Formula, Space group, Functional, Result, observed
Hf2ZrSiO8, Cmm2, DFT (r2SCAN), "ρ 7.419 g/cm³; mean nearest-neighbour distance 1.917 Å; lattice parameter along the a axis 6.605 Å; b 6.605 Å; lattice constant c 6.200 Å; ⟨dNN⟩ (Zr site, 6-fold coordination) 2.090 Å", -
Cu₂O, P4₂/mnm, DFT (r2SCAN), "ρ 6.999 g/cm³; mean nearest-neighbour distance 1.925 Å; lattice parameter along the a axis 4.932 Å; lattice constant c 2.791 Å; ⟨dNN⟩ (Cu site, 3-fold coordination) 2.038 Å", "Cu2O (cuprite, Pn-3m): density 6.104 g/cm³ (X-ray density from cell volume, diffraction)"
Cu₂ZnSiTe₄, Aem2, DFT (r2SCAN), "ρ 5.659 g/cm³; mean nearest-neighbour distance 2.545 Å; lattice parameter along the a axis 8.438 Å; b 8.559 Å; lattice constant c 11.88 Å; ⟨dNN⟩ (Si site, 4-fold coordination) 2.591 Å", "Cu2ZnSiTe4 (stannite, I-42m): density 5.77 g/cm³ (300 K, X-ray)"
B2 AgMg, -, DFT (PBEsol), "ρ 6.208 g/cm³; mean nearest-neighbour distance 2.842 Å; lattice parameter along the a axis 3.282 Å; ⟨dNN⟩ (Mg site, 8-fold coordination) 2.842 Å", "density 6.111 g/cm³ (beta', single crystal, 77 K), a = 3.287 Å (CsCl type (B2))"
Zr₅Se₈Te₂, P3m1, r2SCAN+rVV10, "ρ 5.559 g/cm³; mean nearest-neighbour distance 2.721 Å; lattice parameter along the a axis 3.827 Å; lattice constant c 31.64 Å; ⟨dNN⟩ (Zr site, 6-fold coordination) 2.737 Å", -
Pd₄Co₄Si₃Ge, Pm, DFT (r2SCAN), ρ 8.910 g/cm³; mean nearest-neighbour distance 2.384 Å; lattice parameter along the a axis 5.244 Å; b 3.830 Å; lattice constant c 7.594 Å; conventional unit cell angle β 90.39 °, -
L11 PtCo, -, DFT (r2SCAN), "ρ 15.72 g/cm³; mean nearest-neighbour distance 2.646 Å; lattice parameter along the a axis 2.688 Å; lattice constant c 12.86 Å; ⟨dNN⟩ (Co site, 12-fold coordination) 2.667 Å", PtCo (P4/mmm): density 15.5 g/cm³ (permanent magnet grade)
LaIn₂, Cmmm, DFT (PBEsol), "ρ 7.531 g/cm³; mean nearest-neighbour distance 3.051 Å; lattice parameter along the a axis 4.951 Å; b 8.575 Å; lattice constant c 3.828 Å; ⟨dNN⟩ (La site, 14-fold coordination) 3.496 Å", -
Ag5Zn2, I4/mmm, DFT (r2SCAN), "ρ 9.736 g/cm³; mean nearest-neighbour distance 2.781 Å; lattice parameter along the a axis 2.914 Å; lattice constant c 26.91 Å; ⟨dNN⟩ (Zn site, 13-fold coordination) 2.825 Å", -
ScAlO₃, P6₃/mmc, DFT (PBEsol), "ρ 3.588 g/cm³; mean nearest-neighbour distance 1.999 Å; lattice parameter along the a axis 3.260 Å; lattice constant c 12.06 Å; ⟨dNN⟩ (Al site, 6-fold coordination) 2.077 Å", "ScAlO3 (perovskite, Pnma): density 4.28 g/cm³"
Mg₂MnN₃, P-1, DFT (PBEsol), "ρ 3.482 g/cm³; mean nearest-neighbour distance 1.845 Å; lattice parameter along the a axis 5.064 Å; b 5.311 Å; lattice constant c 5.903 Å; ⟨dNN⟩ (Mg site, 7-fold coordination) 2.404 Å", -
Pd5S5O3, Cm, DFT (r2SCAN), ρ 5.736 g/cm³; mean nearest-neighbour distance 2.195 Å; lattice parameter along the a axis 11.36 Å; b 6.616 Å; lattice constant c 5.716 Å; conventional unit cell angle β 93.43 °, -